1. rhombohedral BaAl2SnO6 [#148]: HSE06 density ρ 4.767 g cm⁻³, mean nearest-neighbor separation 1.989 Å, lattice constant a 5.095 Å, unit-cell edge length c 18.87 Å, mean bond length between the Sn site and its 6 nearest neighbours 2.059 Å
2. monoclinic BiPSe3 [#11]: r2SCAN (remark: doubtful) average electron effective mass 0.17 m_0
3. BeSe2 [Pa-3], at 2 GPa: PBEsol density ρ 5.634 g cm⁻³, mean nearest-neighbor separation 2.391 Å, minimum nearest-neighbour distance for Be 2.425 Å
4. PbO2 [Pnma], -0.75% biaxial strain in the (010) plane: AM05 (remark: doubtful: the average over energy may be far from the value at the Fermi level itself, and can even change the other way) average DOS within approximately ±0.4 eV of the Fermi level 0.545 states/eV per atom
5. trigonal BaHg2P2 [#164]: r2SCAN density ρ 7.689 g cm⁻³, mean nearest-neighbor separation 2.760 Å, lattice constant a 4.436 Å, unit-cell edge length c 7.608 Å, mean bond length between the Ba site and its 12 nearest neighbours 3.478 Å
6. triclinic C6H4F4Br2P2 [#2], external pressure of 3 GPa: rVV10 mean atomic volume 13.0 A^3/atom
7. rhombohedral ordered InAs0.2Sb0.8 [#160], under biaxial strain of +4.5% in the (0001) plane: r2SCAN lattice constant a 4.783 Å, unit-cell edge length c 54.65 Å, density ρ 5.227 g cm⁻³, mean nearest-neighbor separation 2.807 Å, shortest Sb nearest-neighbour distance 2.841 Å, d_max from Sb to its first coordination shell 2.898 Å
8. tetragonal PuNTe [#129]: HSEsol theoretical E_gap 0.00 eV
9. orthorhombic Zr2Mo2CN3 [#44], +1% axial strain along [010] at fixed cross-section: PBEsol+DMFT largest paramagnetic-state d-shell local moment at long times 0.198 μ_B, largest equal-time local magnetic moment of any d shell 1.721 μ_B, m*/m_band 1.174
10. monoclinic BiBr2I [#12]: HSE06+D3 theoretical E_gap 3.32 eV
11. SnCdZn2O4 [P3m1]: r2SCAN+rVV10 average DOS within approximately ±0.2 eV of the Fermi level 0.066 states/eV per atom
12. Ti2WCu6 [P6/mmm], at 4.5 GPa: revTPSS average DOS within approximately ±0.2 eV of the Fermi level 0.356 states/eV per atom